Computed values

compound, system, theory, remark, "monolayer thickness (from the uncoated surface's top atom to the molecules', not counting H) [Å]"
bare (010) facet of the β polymorph of Ga2O3, "ordered monolayer of the phosphonic acid C4H11O3P (R-PO(OH)2 → RPO3H* + H*, R = butyl, H* on a surface anion), 1.46 molecules/nm², 1 per cell", rev-vdW-DF2, "this kind of calculation missed its lab check; protons moved, so the layer isn't quite the equation's product", 3.8
bare Ti(0001), "ordered monolayer of the thiol C12H26S (R-SH → RS* + ½ H2, R = dodecyl), 3.85 molecules per nm², 2 per cell", rev-vdW-DF2, "this kind of calculation missed its lab check; r2SCAN+rVV10's magnetism here may be an artefact; without spin, though the layer may be magnetic", 11.9
pristine (100) face of MgO, "ordered monolayer of the amine C6H7N (R-NH2 → RNH2*, R = phenyl), 4.55 molecules/nm², 2 per cell", rev-vdW-DF2, this kind of calculation missed its lab check; not every molecule is bonded to the surface, 5.8
clean silver (111) surface, "ordered monolayer of the phosphonic acid C11H25O3P (R-PO(OH)2 → RPO3H* + ½ H2, R = undecyl), 3.97 molecules/nm², 2 per cell", rev-vdW-DF2, this kind of calculation missed its lab check, 13.4
clean nickel (111) surface, "ordered monolayer of the phosphonic acid C18H39O3P (R-PO(OH)2 → RPO3H* + ½ H2, R = octadecyl), 3.85 molecules/nm², 1 per cell", rev-vdW-DF2, this kind of calculation missed its lab check, 18.6
pristine (110) face of RuAl, "ordered monolayer of the thiol C12H10S (R-SH → RS* + ½ H2, R = biphenyl-4-yl), 3.99 molecules/nm², 2 per cell", rev-vdW-DF2, this kind of calculation missed its lab check; r2SCAN+rVV10's magnetism here may be an artefact, 9.1
uncovered (110) surface of SnO2 with the rutile structure, "ordered monolayer of the sulfonic acid C18H38O3S (R-SO3H → RSO3* + H*, R = octadecyl, H* on a surface anion), 3.11 molecules/nm², 2 per cell", rev-vdW-DF2, this kind of calculation missed its lab check; sensitive to the slab's thickness, 14.1
clean platinum (111) surface, "ordered monolayer of the carboxylic acid C12H25NO2 (R-COOH → RCOO* + ½ H2, R = 11-aminoundecyl), 4.28 molecules/nm², 2 per cell", rev-vdW-DF2, this kind of calculation missed its lab check, 13.7
adsorbate-free monoclinic HfO2(001) surface, "ordered monolayer of the phosphonic acid C7H9O3P (R-PO(OH)2 → RPO3H* + H*, R = benzyl, H* on a surface anion), 2.53 molecules/nm², 2 per cell", rev-vdW-DF2, "this kind of calculation missed its lab check; protons moved, so the layer isn't quite the equation's product; includes a rearrangement of the surface", 4.5
hydroxylated monoclinic ZrO2(-111) with 4.5 bridging OH per nm², "ordered monolayer of the silanetriol C10H7F17O3Si (O-H* + R-Si(OH)3 → O-Si(OH)2R* + H2O, R = 1H,1H,2H,2H-perfluorodecyl), 2.25 molecules/nm², 1 per cell", rev-vdW-DF2, "this kind of calculation missed its lab check; the silanes aren't cross-linked; protons moved, so the layer isn't quite the equation's product; includes a rearrangement of the surface", 10.1
bare AlN(10-10), "ordered monolayer of the phosphonic acid C11H25O3P (R-PO(OH)2 → RPO3H* + H*, R = undecyl, H* on a surface anion), 2.59 molecules per nm², 2 per cell", rev-vdW-DF2, "this kind of calculation missed its lab check; protons moved, so the layer isn't quite the equation's product", 9.4